[r²SCAN+rVV10] pristine W(110), surface W atom (bonded to 10 W, and to 2 C of the adsorbate; 0.1 Å above the adsorbate-free surface's top heavy atom) beside intact adsorbed pyrrole, coverage 0.88 per nm²: shortest bond length W-W = 2.71 Å, longest bond length W-W = 3.24 Å, bond length W-C (to the adsorbate) = 2.45 Å